[DFT-r2SCAN] Nb2CN(001) surface (Pmmn, no. 59), 6.3 Å film (remark: doubtful: it includes the strain energy of another functional's geometry): surface energy γ = 1.9 J/m²
[MACE-MPA-0 (machine-learned potential)] AgSbSeTe(11-20) surface (P3m1, no. 156), 6.4 Å film: surface energy γ = 0.2 J/m²
[MACE-MPA-0 (machine-learned potential)] Cd2SSe (P3m1), (11-20) surface, 4.2 Å film: surface energy γ = 0.2 J/m²
[DFT (LDA)] 2H Cu3Al martensite(001) surface, 9.1 Å film (remark: doubtful: it includes the strain energy of another functional's geometry): surface energy γ = 1.9 J/m²
[DFT-PBEsol] BP(11-20) surface (R-3m, no. 166), 6.4 Å film (remark: doubtful: it includes the strain energy of another functional's geometry): surface energy γ = 2.1 J/m²
[WC] hcp Ag (P63/mmc), (11-20) surface, 4.4 Å film (remark: doubtful: it includes the strain energy of another functional's geometry): surface energy γ = 1.2 J/m²; vs expt.: Ag (Fm-3m): mean surface energy 1.14 J/m² (crystal-vapor)
[SevenNet-l3i5 (machine-learned potential)] ordered PbS0.2Se0.8(010) surface (Immm, no. 71), 12.4 Å film: surface energy γ = 0.1 J/m²
[BLYP] W2Mo (I4/mmm), (001) surface, 9.4 Å film (remark: doubtful: it includes the strain energy of another functional's geometry): surface energy γ = 3.3 J/m²
[PET-OMat-S (machine-learned potential)] NiAs-type MgTe(10-10) surface, 11.0 Å film: surface energy γ = 0.4 J/m²
[DFT (LDA)] B20 RuGe(001) surface, 12.0 Å film: surface energy γ = 2.0 J/m²
[DFT-PBE] copper indium gallium oxide Cu2InGaO4 (P-3m1, no. 164), (10-10) surface, 8.2 Å film (remark: doubtful: it includes the strain energy of another functional's geometry): surface energy γ = 0.7 J/m²
[DFT-r2SCAN] ordered W0.5Mo0.5Si2(010) surface (P21/m, no. 11), 6.8 Å film (remark: doubtful: it includes the strain energy of another functional's geometry): surface energy γ = 2.3 J/m²
[DFT-PBEsol] α-quartz GeO2(0001) surface, 5.7 Å film: surface energy γ = 1.7 J/m²
[PET-OMAD-S (machine-learned potential)] PdSeS(010) surface (Pca21, no. 29), 5.7 Å film: surface energy γ = 0.9 J/m²
[PET-MAD-S 1.6 (machine-learned potential)] B4 ZnO(10-10) surface, 11.4 Å film: surface energy γ = 1.1 J/m²
[PET-MAD-S 1.6 (machine-learned potential)] ordered Ge0.5Si0.5O2(100) surface (Pmn21, no. 31), 7.0 Å film: surface energy γ = 2.5 J/m²